First-principles data

Formula & Symmetry & Case & Theory & Result & experimental value \\
\hline
Sb & P6/mmm & at 1 GPa & PBE & calculated band gap 0.00 eV & Sb (amorphous) at ambient pressure: band gap = 0.1 eV \\
InAuSb$_2$ & R3m & - & r²SCAN & average DOS within approximately ±0.2 eV of the Fermi level 0.567 states/eV per atom; average Fermi velocity 6.694 10⁵ m/s & - \\